F_O defect in a-In-Ga-Zn-O with a cation ratio of In:Ga:Zn = 5:1:3, oxygen position formerly bound to one gallium (1.85 Å) and two zinc atoms (1.94, 1.95 Å) by HSE06 (relaxed in HSE06) (remark: a learned potential made the glass; not checked against measurements; one site in one model; a lower form exists) => Fermi level, counted upwards from the conduction band minimum, at which the ion takes two electrons and parts into a neutral O vacancy and a distant ion (charge +1) 1.06 eV
solid Fe(C8H7)(C5H5) (C8H7 has SMILES CC#Cc1ccc[cH-]1), molecular crystal, space group P-1, 4 formula units per primitive cell by rev-vdW-DF2 (remark: this method missed its lab check on differences between like compounds; probably too high, as the crystal has no thermal expansion or disorder) => sublimation entropy at 298 K and 1 bar 210 J/(mol K)
interfacial N dangling bond backed by two Ga and one Al, with F added, in Si$_3$N$_4$ on the polar faces of Al$_{0.25}$Ga$_{0.75}$N, 1.1 Å from the Si$_3$N$_4$/N-face Al$_{0.25}$Ga$_{0.75}$N(000$\bar{1}$) interface (interface 2), on the Al$_{0.25}$Ga$_{0.75}$N side by TASK (remark: one site in one model; shallow levels aren't counted; a lower structure may be missing; the passivant doesn't stay bonded at the defect; the defect moves or rebonds away from this site; a nearby site is lower; a lower state of another sort isn't counted; its depth differs with its charge) => stable charge with the Fermi level at the VBM of Al0.25Ga0.75N 0.00 e, stable charge with the Fermi level at the CBM of Al0.25Ga0.75N -2 e
C54-type TiSi$_2$(001), clean and reconstructed, after I adsorption at 11.5 nm⁻², cell area 1.57 nm² by r2SCAN+rVV10 (remark: a rebuilt layer, which a real surface needn't reach; from a provisional projection) => mean ICOHP of the intact back bonds to Si, Ti before the modification (surface Ti bonded to 2 I of the added atoms) -1.95 eV, mean ICOHP of the intact back bonds to Si, Ti after the modification (surface Ti bonded to 2 I of the added atoms) -1.73 eV
Pbcn Hf$_{0.5}$Zr$_{0.5}$O$_2$ (100) slab in vacuum (6 cation layers), 4.9 x 5.7 x 5.2 Å reference cell for hkl, interleaved Hf and Zr planes, top and bottom surfaces each with 1 HF adsorbed per 30 Å² cell by PBEsol on r2SCAN+rVV10 geometries (remark: not checked against measurements; the bare film is only metastable) => energy change from the bare film (per HF taken up, negative if favorable) -2.388 eV
Si dangling bond with two Si and one O back bonds near the Si(001)/Al$_2$O$_3$ interface, 0.6 Å into the Si from interface 2, the lower (001) face of Si against Al2O3, total charge 0, reaction: Si-H + HF → Si-F + H2 by r2SCAN+rVV10 + transition-state theory with a kT/h prefactor (remark: one path at one site in one model; r2SCAN's zero-point terms may not suit the hybrids; not checked against measurements) => log10 of the zero-point-corrected forward rate per second (at 125 °C) 7.3, log10 of the zero-point-corrected forward rate per second (at 400 °C) 9.8, log10 of the zero-point-corrected reverse rate per second (at 125 °C) -9.1, log10 of the zero-point-corrected reverse rate per second (at 400 °C) 0.1
fluorinated rutile SnO2(110), with 9.3 F per nm², ligand transfer F* + HBr → Br* + HF, which hands Br to a top Sn atom (originally bonded to 5 O and 1 F), 1.29 nm² cell by r2SCAN+rVV10 (remark: not checked against measurements; sensitive to the slab's thickness) => adsorption energy before reaction (negative if bound) -0.34 eV, reaction energy (from the separated reactants to the separated products) -0.37 eV, reaction energy (from the separated reactants to the adsorbed products, before desorption) -0.76 eV, desorption energy of the gaseous product 0.39 eV
zinc blende Al0.75Sc0.25N with Ca on 8.33% of the cation sites and Ti on 8.33% of the cation sites, stress-free, one quasi-random Al28Sc12Ti4Ca4N48 cell by r2SCAN+rVV10 => volume per cation site 23.99 Å³